When monoclinic pentavanadium octasulfide in C2/m, no. 12 is calculated with DFT-r2SCAN, the magnetic moment is 0.0 μB per atom.

When tetragonal ordered ZnTe0.6Se0.4 in P-4m2, no. 115 is calculated with r2SCAN+rVV10, the magnetic moment is 0.0 μB per atom.

When tetragonal MoHfZnO6 in P-421m, no. 113 is calculated with DFT-r2SCAN, the magnetic moment is 0.0 μB per atom.

When MnF2 in P-6m2 is calculated with r2SCAN+U, the magnetic moment is 0.0 μB per atom.

We ran r2SCAN+U+rVV10 on monoclinic TiGa3O6 in C2/m, no. 12 and found that its magnetic moment is 0.0 μB per atom.

When CsCl-type caesium auride is calculated with r2SCANh, the magnetic moment is 0.0 μB per atom.

When TiWO4 in C2/m is calculated with DFT-r2SCAN, the magnetic moment is 0.0 μB per atom.

We ran r2SCAN+U on monoclinic InMnCuO4 in P2/m, no. 10 and found that its magnetic moment is 0.0 μB per atom.

When Mg2V3S5 in C2/m is calculated with DFT-r2SCAN, the magnetic moment is 0.0 μB per atom.

When tetragonal magnesium monosulfide in I4/mcm, no. 140 is calculated with DFT-r2SCAN, the magnetic moment is 0.0 μB per atom.

When TiFeRh3ZnAl2 in Pmm2 is calculated with DFT-r2SCAN, the magnetic moment is 0.0 μB per atom.

When orthorhombic Au3Ba4Ra2Sb3 in Amm2, no. 38 is calculated with r2SCAN+rVV10, the magnetic moment is 0.0 μB per atom.